rock-salt gallium nitride (space group Fm3̄m)
functional: GFN1-xTB (tight binding)
relative energy vs. the wurtzite polymorph: 383.9 meV atom⁻¹